{"compound": "the gas-phase dissociative ionization e⁻ + Si(SiH3)F3 → SiF3 + SiH3⁺ + 2 e⁻", "method": "PBE0-D3(BJ)//ωB97X-D3(BJ)", "remark": "not checked against measurements", "thermochemical threshold Eth(0 K) [eV]": 11.65}
{"compound": "gas-phase dissociative ionization e⁻ + CoCp(CO)(PH3) → CoCp(PH3)⁺ + CO + 2 e⁻", "method": "r²SCAN-D4//ωB97X-D3(BJ)", "remark": "not checked against measurements; the double hybrid and the other functionals disagree", "thermochemical threshold Eth(0 K) [eV]": 8.50}
{"compound": "gas-phase ion-pair formation e⁻ + Mo(NtBu)(NMe2) → Mo(NtBu)⁺ + NMe2⁻ + e⁻", "method": "ωB97M-V//ωB97X-D3(BJ)", "remark": "not checked against measurements", "thermochemical threshold Eth(0 K) [eV]": 8.97}
{"compound": "ionizing collision of an electron with a free H2S molecule producing SH + H⁺ + 2e", "method": "CCSD(T)//ωB97X-D3(BJ)", "remark": "not checked against measurements", "thermochemical threshold Eth(0 K) [eV]": 17.44}
{"compound": "the gas-phase dissociative ionization e⁻ + MoF4(NH2) → MoF3(NH2) + F⁺ + 2 e⁻", "method": "r²SCAN-D4//ωB97X-D3(BJ)", "remark": "not checked against measurements", "thermochemical threshold Eth(0 K) [eV]": 22.43}
{"compound": "gas-phase DI channel e⁻ + WO2Br2 → 2e⁻ + WOBr2⁺ + O", "method": "CCSD(T)//ωB97X-D3(BJ)", "remark": "not checked against measurements; some of this molecule's thresholds have a large triples correction", "thermochemical threshold Eth(0 K) [eV]": 15.54}
{"compound": "gas-phase dissociative ionization e⁻ + Ru(cod)(CO) → Ru(cod)⁺ + CO + 2 e⁻", "system": "cod: 1,5-cyclooctadiene", "method": "B2GP-PLYP-D3(BJ)//ωB97X-D3(BJ)", "remark": "not checked against measurements", "thermochemical threshold Eth(0 K) [eV]": 8.26}
{"compound": "the gas-phase dissociative ionization e⁻ + C7F8 → C6F5⁺ + CF3 + 2 e⁻", "system": "parent molecule: octafluorotoluene", "method": "r²SCAN-D4//ωB97X-D3(BJ)", "remark": "a ground state's spin is unsure", "thermochemical threshold Eth(0 K) [eV]": 13.64}